Calculated properties

| compound | space group | theory | remark | formation energy per atom [eV per atom] |
|---|---|---|---|---|
| AlGaTe3 | P2_1/m | HSE06+D3(BJ) | - | -0.3 |
| rubidium carbodiimide (Rb2CN2) | C2/m | r2SCAN | - | -0.6 |
| Ti2TaRe3 | P3m1 | MACE-MPA-0 (machine-learned potential) | - | -0.3 |
| Cd2Pb2STe3 | P3m1 | AM05 | doubtful: it includes the strain energy of another functional's geometry | -0.3 |
| CdMgAsO4F | C2/c | PBEsol | - | -1.9 |
| Ti4InGa | C2/m | MS-B86bl | - | -0.3 |
| ZrSnS2Se2 | Imm2 | MS0 | doubtful: it includes the strain energy of another functional's geometry | -0.9 |
| Rb2AgSb | Cmcm | vdW-DF-cx | - | -0.4 |
| Rb2Mg2PSb | P4mm | PBEsol | - | -0.6 |
| Mo2RhC | P6_3/mmc | AM05 | doubtful: it includes the strain energy of another functional's geometry | -0.1 |
| LuAlCO | P6_3mc | PBEsol | - | -1.7 |
| K2Cs2SSe | P4mm | MS2 | - | -1.0 |
| K4Na2Li2TeSe3 | Fmm2 | PBEsol | - | -1.1 |
| Nb4ZnSnC2 | P-6m2 | PBEsol | - | -0.5 |
| SrAlAgSn2 | I-4m2 | r2SCAN | - | -0.3 |
| Ag2BrI | P4_2cm | rVV10 | - | -0.4 |